Calculated properties

HfZrO₄ (hafnium zirconate) (#65), Si at an interstitial site (Siᵢ), under the most favourable growth conditions for the dopant, Δμ_Si = -0.02 eV relative to the elemental phase / r2SCAN with HSE06 band edges (remark: a lower state may be missing; the host itself is unstable; the chemical potentials are unsure; an unsure finite-size correction; not checked against measurements) / energy of formation for net charge +4 with the electron chemical potential at the VBM -12.17 eV / E_form (E_F at midgap) -1.57 eV
alpha-aluminium oxide, Ag substituting for Al (Ag(Al)), chemical potentials referenced to the elemental phases / HSE06 (remark: not checked against measurements) / energy of formation for net charge -2 with the electron chemical potential at the VBM 17.05 eV
monoclinic zirconium oxide, Ni substituting for Zr (Ni(Zr)), chemical potentials referenced to the elemental phases / HSE06 (remark: a hybrid suits this metal reservoir poorly; not checked against measurements) / energy of formation for net charge -3 with the electron chemical potential at the VBM 18.47 eV
ZnSe (zinc(II) selenide), Cr at an interstitial site (Crᵢ), under the most favourable growth conditions for the dopant, Δμ_Cr = 0 eV relative to the elemental phase / r2SCAN with HSE06 band edges (remark: a lower state may be missing; an unsure finite-size correction; not checked against measurements) / energy of formation for net charge +3 with the electron chemical potential at the VBM -0.13 eV
BN (boron nitride) (#216), Y substituting for B (Y(B)), chemical potentials referenced to the elemental phases / HSE06 (remark: a hybrid suits this metal reservoir poorly; not checked against measurements) / energy of formation for net charge +1 with the electron chemical potential at the VBM 9.42 eV
diamond (carbon), Hf substitutional (Hf(C)), dopant-favourable growth limit, (Δμ_Hf, Δμ_C) = (-2.28, 0.12) eV with respect to the elements / r2SCAN with HSE06 band edges (remark: not converged with the cell's size; the defect may not keep this charge in a larger cell; not checked against measurements) / energy of formation for net charge -2 with the electron chemical potential at the VBM 26.70 eV
polar orthorhombic hafnium dioxide (#29), N substituting for O (N(O)), at the 4a Wyckoff position, nearest neighbours 3 Hf + 1 O, d_avg = 2.21 Å, Δμ_i = 0 for all exchanged species, referenced to the pure elements / HSE06 (remark: an unsure finite-size correction; not checked against measurements) / energy of formation for net charge +5 with the electron chemical potential at the VBM -0.59 eV
2H-molybdenum(IV) selenide, La substituting for Mo (La(Mo)), dopant-favourable growth limit, (Δμ_La, Δμ_Mo) = (-5.51, -1.67) eV with respect to the elements / r2SCAN+rVV10 with HSE06 band edges (remark: the defect may not keep this charge in a larger cell; not checked against measurements) / energy of formation for net charge +1 with the electron chemical potential at the VBM 5.50 eV
2H-tungsten disulphide (#194), Ta at an interstitial site (Taᵢ), under the most favourable growth conditions for the dopant, Δμ_Ta = -1.08 eV relative to the elemental phase / r2SCAN+rVV10 with HSE06 band edges (remark: a lower state may be missing; not converged with the cell's size; not checked against measurements) / energy of formation for net charge +1 with the electron chemical potential at the VBM 5.11 eV
Si (elemental silicon), Co at an interstitial site (Coᵢ), under the most favourable growth conditions for the dopant, Δμ_Co = -1.23 eV relative to the elemental phase / r2SCAN with HSE06 band edges (remark: a lower state may be missing) / energy of formation for net charge +1 with the electron chemical potential at the VBM 1.93 eV / energy of formation for net charge 0 with the electron chemical potential at the VBM 2.72 eV / energy of formation for net charge -1 with the electron chemical potential at the VBM 3.79 eV / E_form (E_F at midgap) 2.50 eV
2H-tungsten(IV) selenide, P substituting for Se (P(Se)), dopant-favourable growth limit, (Δμ_P, Δμ_Se) = (-0.39, -0.68) eV with respect to the elements / r2SCAN+rVV10 with HSE06 band edges (remark: not checked against measurements) / energy of formation for net charge -1 with the electron chemical potential at the VBM 1.31 eV / E_form (E_F at midgap) 0.56 eV
zinc-blende GeSi, Pd substituting for Si (Pd(Si)), dopant-favourable growth limit, (Δμ_Pd, Δμ_Si) = (-1.02, 0) eV with respect to the elements / r2SCAN with HSE06 band edges (remark: not checked against measurements) / energy of formation for net charge 0 with the electron chemical potential at the VBM 2.19 eV / energy of formation for net charge -1 with the electron chemical potential at the VBM 2.98 eV / energy of formation for net charge -2 with the electron chemical potential at the VBM 4.18 eV / E_form (E_F at midgap) 2.19 eV